DFT-PBEsol gives PbTe (Pm-3m) a mean density of states in a window of roughly ±0.4 eV centred on EF of 0.560 states/eV per atom and a relative energy (rocksalt phase = 0) of 186.7 meV atom⁻¹.
WC gives WVO5 (Pmn21) a mean density of states in a window of roughly ±0.4 eV centred on EF of 0.149 states/eV per atom, a spin polarisation in the vicinity of the Fermi level of 39.91 % and a largest atomic spin magnetic moment of 0.783 Bohr magnetons.
RPBE gives V2Cu3Sb4 (P63/mmc) (-0.75% [1-100] uniaxial strain) a mean density of states in a window of roughly ±0.4 eV centred on EF of 0.496 states/eV per atom, a strain energy of 0.486 meV atom⁻¹ and a uniaxial stress σ (positive in tension) of -1.004 GPa.
RPBE predicts that CuCdO2 (P3m1) has a mean density of states in a window of roughly ±0.4 eV centred on EF of 0.409 states/eV per atom, a spin polarisation in the vicinity of the Fermi level of -1.13 % and a largest atomic spin magnetic moment of 0.558 Bohr magnetons.
DFT (LDA) predicts that Sb16Te3 (R-3m) has a mean density of states in a window of roughly ±0.4 eV centred on EF of 0.213 states/eV per atom.
DFT-PBE gives klockmannite copper(II) selenide (under biaxial strain of +0.75% in the (0001) plane) a mean density of states in a window of roughly ±0.4 eV centred on EF of 0.376 states/eV per atom, a strain energy of 1.150 meV atom⁻¹ and a mean in-plane stress (negative in compression) of 1.285 GPa.
vdW-DF predicts that Al4CuCdO8 (F-43m) (under biaxial strain of -1% in the (001) plane) (remark: doubtful) has a mean density of states in a window of roughly ±0.4 eV centred on EF of 0.246 states/eV per atom and a spin polarisation in the vicinity of the Fermi level of -71.73 %.
DFT (LDA) gives In2ZnP2I2 (R3m) (keeping the ZnIn2P2Br2 lattice) a mean density of states in a window of roughly ±0.4 eV centred on EF of 0.277 states/eV per atom.
revPBE predicts that indium (In) (Im-3m) has a mean density of states in a window of roughly ±0.4 eV centred on EF of 0.476 states/eV per atom.
DFT-PBE gives LaYRh6Ga4 (P6/mmm) (remark: doubtful) a mean density of states in a window of roughly ±0.4 eV centred on EF of 0.537 states/eV per atom.
DFT-PBEsol gives Sn2TiZrS8 (P2/m) a mean density of states in a window of roughly ±0.4 eV centred on EF of 0.164 states/eV per atom.
DFT-PBEsol predicts that PtIr (R-3m) has a mean density of states in a window of roughly ±0.4 eV centred on EF of 1.247 states/eV per atom.
DFT (r2SCAN) predicts that CoNi3Si8 (P4/mmm) has a mean density of states in a window of roughly ±0.4 eV centred on EF of 0.158 states/eV per atom.
PBE+D3(BJ) predicts that La5Ge3 (P63/mcm) has a mean density of states in a window of roughly ±0.4 eV centred on EF of 0.982 states/eV per atom.
RPBE gives TiTa5C3Si3 (Cm) (under biaxial strain of -2.25% in the (001) plane) a mean density of states in a window of roughly ±0.4 eV centred on EF of 0.400 states/eV per atom.
MS2 gives Ni7Co2Fe3 (Pmm2) (under biaxial strain of +3.6% in the (001) plane) a mean density of states in a window of roughly ±0.4 eV centred on EF of 0.553 states/eV per atom, a spin polarisation in the vicinity of the Fermi level of -44.21 % and a largest atomic spin magnetic moment of 3.025 Bohr magnetons.
RPBE predicts that zirconium diphosphide (ZrP2) (Pnma) has a mean density of states in a window of roughly ±0.4 eV centred on EF of 0.172 states/eV per atom.
DFT (r2SCAN) gives SnCuAg2 (P3m1) (P = 4 GPa) (remark: doubtful) a mean density of states in a window of roughly ±0.4 eV centred on EF of 0.331 states/eV per atom.
DFT (LDA) gives yavapaiite-type MoBaP2O8 (under biaxial strain of -1% in the (001) plane) (remark: doubtful) a mean density of states in a window of roughly ±0.4 eV centred on EF of 0.256 states/eV per atom and a spin polarisation in the vicinity of the Fermi level of 92.56 %.
DFT-PBEsol predicts that Sn3Si4C5Ge2 (Cm) has a mean density of states in a window of roughly ±0.4 eV centred on EF of 0.186 states/eV per atom.
DFT-PBE gives Co8W3Ti (P-4m2) (keeping the TiNb3Co8 lattice) (remark: doubtful: the run may have ended in a false, metastable or unconverged electronic or spin state) a mean density of states in a window of roughly ±0.4 eV centred on EF of 1.616 states/eV per atom and a largest atomic spin magnetic moment of 0.000 Bohr magnetons.
PBE+D3(BJ) gives Mo3TiS8 (P-6m2) (under biaxial strain of -1% in the (0001) plane) (remark: doubtful: the average over energy may be far from the value at the Fermi level itself, and can even change the other way) a mean density of states in a window of roughly ±0.4 eV centred on EF of 0.135 states/eV per atom.
DFT-PBE gives CrNbVN3 (P-62c) a mean density of states in a window of roughly ±0.4 eV centred on EF of 0.402 states/eV per atom, a spin polarisation in the vicinity of the Fermi level of 48.71 %, a largest atomic spin magnetic moment of 1.478 Bohr magnetons and an energy relative to the P-6 ordering of -3.942 meV atom⁻¹.
DFT-PBEsol gives orthorhombic dicobalt phosphide (-0.75% [001] uniaxial strain) (remark: doubtful) a mean density of states in a window of roughly ±0.4 eV centred on EF of 0.935 states/eV per atom.
r²SCAN+rVV10 gives Sn3ZrTe8 (P-3m1) a mean density of states in a window of roughly ±0.4 eV centred on EF of 0.507 states/eV per atom.
SCAN predicts that hexagonal NiMg2 (under biaxial strain of +0.75% in the (10-10) plane) has a mean density of states in a window of roughly ±0.4 eV centred on EF of 0.477 states/eV per atom.
DFT-PBEsol predicts that Al2Mo3Ti3C4 (P-3m1) (P = 8 GPa) (remark: doubtful: the average over energy may be far from the value at the Fermi level itself, and can even change the other way) has a mean density of states in a window of roughly ±0.4 eV centred on EF of 0.425 states/eV per atom.
DFT-PBEsol predicts that NiCoMn2 (Pmmm) has a mean density of states in a window of roughly ±0.4 eV centred on EF of 1.255 states/eV per atom and a largest atomic spin magnetic moment of 2.212 Bohr magnetons.
r²SCAN+D4 predicts that AlB2As3 (P-6m2) has a mean density of states in a window of roughly ±0.4 eV centred on EF of 0.254 states/eV per atom.
DFT (r2SCAN) gives Pb3Y5 (P63/mcm) (under biaxial strain of +2% in the (10-10) plane) a mean density of states in a window of roughly ±0.4 eV centred on EF of 0.581 states/eV per atom, a strain energy of 8.886 meV atom⁻¹ and a mean in-plane stress (negative in compression) of 2.379 GPa.
DFT-PBEsol predicts that TeSe3 (Cmmm) has a mean density of states in a window of roughly ±0.4 eV centred on EF of 0.545 states/eV per atom.
r²SCAN+rVV10 predicts that NaGe5 (P-421m) has a mean density of states in a window of roughly ±0.4 eV centred on EF of 0.180 states/eV per atom.